Simulation summary

[RPBE] Ta diffusion along the Σ5 (001) twist grain boundary in fcc Rh (remark: the same calculation in r2SCAN missed its lab check): vacancy-mediated migration barrier of substitutional Ta on Rh sites along [310], as an Ta–vacancy pair = 0.64 eV, vacancy-mediated migration barrier of substitutional Ta on Rh sites along [1̄30], as an Ta–vacancy pair = 0.64 eV